r²SCAN + SOC gives C6H13NO2 in P1 a bandgap (r2SCAN, SOC included) of 5.50 eV.
r²SCAN + SOC gives HfAg2Fr2Se4 in C222 a bandgap (r2SCAN, SOC included) of 2.17 eV.
r²SCAN + SOC gives ZnBeO2 in I-42d a bandgap (r2SCAN, SOC included) of 3.37 eV.
r²SCAN + SOC gives C14H7F4NO in P-1 a bandgap (r2SCAN, SOC included) of 2.17 eV.
r²SCAN + SOC predicts that ordered Rb0.5K0.5NaSe in P4mm has a bandgap (r2SCAN, SOC included) of 2.55 eV.
r²SCAN + SOC gives C18H13BrN2O2 in Pc a bandgap (r2SCAN, SOC included) of 2.05 eV.
r²SCAN + SOC predicts that Cd2Na4Si3O10 in C2/c has a bandgap (r2SCAN, SOC included) of 3.37 eV.
r²SCAN + SOC gives SrAl2Si2O8 in C2/c a bandgap (r2SCAN, SOC included) of 5.42 eV.
r²SCAN + SOC predicts that C16H14N2O10 in P-1 has a bandgap (r2SCAN, SOC included) of 1.76 eV.
r²SCAN + SOC gives C14H18F4I2N2S2 in P-1 a bandgap (r2SCAN, SOC included) of 3.35 eV.
r²SCAN + SOC predicts that Sc2KF7 in Cmmm has a bandgap (r2SCAN, SOC included) of 6.55 eV.
r²SCAN + SOC gives C3H3N7O3 in P-1 a bandgap (r2SCAN, SOC included) of 3.28 eV.